When tetragonal strontium orthoplumbate (I4/mmm, tetragonal) is calculated with DFT-r2SCAN, the density is 6.532 g/cm³, the mean distance to the nearest neighbour is 2.192 Å, the lattice constant a is 4.239 Å, the lattice constant c is 12.63 Å and the mean distance from the Pb site to its 6 nearest neighbours is 2.126 Å.
We ran DFT-PBEsol on CaNi4S2O6 (P-3m1) (remark: doubtful) and found that its density is 4.575 g/cm³ and its mean distance from S to its 3 nearest neighbours is 2.236 Å.
We ran DFT-r2SCAN on triclinic RbLi2BiBr3Cl3 (P1, triclinic) and found that its density is 3.361 g/cm³, its mean distance to the nearest neighbour is 2.686 Å, its lattice constant a is 6.807 Å, its lattice constant b is 6.808 Å, its lattice constant c is 8.932 Å and its mean distance from Cl to its 3 nearest neighbours is 2.630 Å.
When L12 TiRh3 (uniaxial [001] strain of +1.5%) is calculated with DFT-r2SCAN, the density is 10.56 g/cm³, the mean distance to the nearest neighbour is 2.689 Å, the shortest distance from Ti to its first shell of neighbours is 2.689 Å, the longest distance from Ti to its first shell of neighbours is 2.715 Å and the mean transverse strain is -0.478 %. Measurements on unstrained TiRh3 (Pm-3m) find a density of 10.51 g/cm³.
We ran DFT-HSE06 on Ca4SeS2Te (Pmmm) and found that its density is 3.396 g/cm³, its mean distance to the nearest neighbour is 2.933 Å, its lattice constant a is 4.197 Å, its lattice constant b is 5.965 Å, its lattice constant c is 8.420 Å and its mean distance from the Ca site to its 6 nearest neighbours is 2.976 Å.
When cubic NbNi3 (Pm-3n, cubic) is calculated with DFT-r2SCAN, the density is 9.085 g/cm³, the mean distance to the nearest neighbour is 2.376 Å, the lattice constant a is 4.616 Å and the mean distance from the Nb site to its 12 nearest neighbours is 2.580 Å.
When triclinic Mg2Zn4Se4STe (P1, triclinic) is calculated with DFT-r2SCAN, the density is 4.478 g/cm³, the mean distance to the nearest neighbour is 2.445 Å, the lattice constant a is 6.671 Å, the lattice constant b is 7.089 Å, the lattice constant c is 7.104 Å and the mean distance from S to its 4 nearest neighbours is 2.401 Å.
When hexagonal BaPd3Au2 (P6/mmm, hexagonal) is calculated with DFT-r2SCAN, the density is 11.47 g/cm³, the mean distance to the nearest neighbour is 2.838 Å, the lattice constant a is 5.671 Å, the lattice constant c is 4.420 Å and the mean distance from the Ba site to its 18 nearest neighbours is 3.488 Å.
When monoclinic HfZr5C (Cm, monoclinic) is calculated with DFT-r2SCAN, the density is 7.277 g/cm³, the mean distance to the nearest neighbour is 2.272 Å, the lattice constant a is 5.673 Å, the lattice constant b is 9.905 Å, the lattice constant c is 5.252 Å and the β of the conventional cell is 90.19 °.
When rhombohedral BaSc2HfO6 (R3, rhombohedral) is calculated with DFT-r2SCAN, the density is 6.238 g/cm³, the mean distance to the nearest neighbour is 2.117 Å, the lattice constant a is 5.593 Å, the lattice constant c is 14.79 Å and the mean distance from Sc to its 6 nearest neighbours is 2.141 Å.
When orthorhombic BeCdSeTe (I212121, orthorhombic) is calculated with DFT-r2SCAN, the density is 5.414 g/cm³, the mean distance to the nearest neighbour is 2.426 Å, the lattice constant a is 5.934 Å, the lattice constant b is 6.001 Å, the lattice constant c is 11.30 Å and the mean distance from the Be site to its 4 nearest neighbours is 2.363 Å.
We ran DFT-r2SCAN on ScSbS2 (C2/c) and found that its density is 4.022 g/cm³, its mean distance to the nearest neighbour is 2.577 Å, its lattice constant a is 16.57 Å, its lattice constant b is 3.627 Å, its lattice constant c is 6.397 Å and its β of the conventional cell is 97.43 °.
When Nb3Mo3AgAl (Pmm2) is calculated with DFT-PBEsol, the density is 9.008 g/cm³, the mean distance to the nearest neighbour is 2.555 Å, the lattice constant a is 5.034 Å, the lattice constant b is 5.072 Å, the lattice constant c is 5.064 Å and the mean distance from the Ag site to its 12 nearest neighbours is 2.840 Å.
When W2N (Pnnm) is calculated with DFT-r2SCAN, the density is 17.26 g/cm³, the mean distance to the nearest neighbour is 2.006 Å, the lattice constant a is 4.844 Å, the lattice constant b is 5.244 Å, the lattice constant c is 2.891 Å and the mean distance from the W site to its 3 nearest neighbours is 2.116 Å. When W2N (cubic, Fm-3m) is measured, the density is 17.7 g/cm³.
When hexagonal LiBaAs (P63/mmc, hexagonal) is calculated with DFT-r2SCAN, the density is 4.447 g/cm³, the mean distance to the nearest neighbour is 2.934 Å, the lattice constant a is 4.621 Å, the lattice constant c is 8.852 Å and the mean distance from the As site to its 3 nearest neighbours is 2.668 Å.
When tetragonal Cd2SeTe (P4/mmm, tetragonal) is calculated with DFT-r2SCAN, the density is 6.986 g/cm³, the mean distance to the nearest neighbour is 2.948 Å, the lattice constant a is 4.169 Å, the lattice constant c is 5.901 Å and the mean distance from the Cd site to its 6 nearest neighbours is 2.949 Å.